First-principles data

Task: estimate the r2SCAN result for orthorhombic Au2AgO4 (Cmmm).
Answer: magnetic moment per atom 0.00 μ_B/atom

Task: estimate the r2SCAN result for YMgIr (Pnma).
Answer: density ρ 8.28 g cm⁻³, ΔE vs. competing phases -43 meV per atom, cohesive energy 5.03 eV atom⁻¹ and N(EF) 0.41 per eV per atom

Task: estimate the HSE06 result for Mn2ZnSi3 (Amm2).
Answer: calculated Eg (direct) 2.04 eV

Task: estimate the r2SCAN+rVV10 result for RuSi2O7 (P21/m).
Answer: enthalpy of formation -1.99 eV atom⁻¹

Task: estimate the r2SCAN result for a (111)-oriented surface of orthorhombic YLaO3 (Ibca).
Answer: valence band maximum below the vacuum level 5.06 eV

Task: estimate the r2SCAN result for a (31-1)-oriented surface of monoclinic Sr2Ge3O8 (C2/m).
Answer: valence band maximum below the vacuum level 6.39 eV

Task: estimate the the RPA on formation and cohesion (on r2SCAN's orbitals) result for mixed-valence perovskite AuCsBr3.
Answer: formation energy from exact exchange plus RPA correlation (EXX+RPA) -0.99 eV atom⁻¹

Q: What does r2SCAN give for PbZr3O2 (C2/m)?
A: The enthalpy of formation is -2.02 eV atom⁻¹.

Q: What does r2SCAN+rVV10 give for rock salt BaTe (Fm-3m)?
A: The enthalpy of formation is -2.11 eV atom⁻¹.
In experiments on it, the formation enthalpy is -64.4 kcal/mol (298 K).

Task: estimate the r2SCAN result for Zn2Fe6S11 (C2).
Answer: enthalpy of formation -0.58 eV atom⁻¹

Task: estimate the r2SCAN+rVV10 result for Sc3AsSe6 (P-1).
Answer: volume per atom 24.5 A^3/atom

Task: estimate the r2SCAN+U result for rhombohedral MoWO3 (R-3).
Answer: shear elastic modulus 42 GPa and E 116 GPa

Q: What does r2SCAN give for tetragonal SrGePN3 (I-4)?
A: The calculated electronic band gap is 2.11 eV.

Q: What does r2SCAN+U give for orthorhombic Sc2FeCuO5 (Pna2_1)?
A: The calculated electronic band gap is 0.90 eV.

Task: estimate the r2SCAN result for MgCu4Sn-type Ni4MgY (remark: the magnetic order is undecided).
Answer: magnetic moment per atom 0.08 μ_B/atom

Task: estimate the PBEsol+DMFT at 600 K result for orthorhombic Ru2Ca3O7 (Cmc2_1).
Answer: smaller of the magnetic-ion shares of the valence and conduction band edge states in DMFT, taken as 0 when no gap exists or a wide band sets it 0.00 %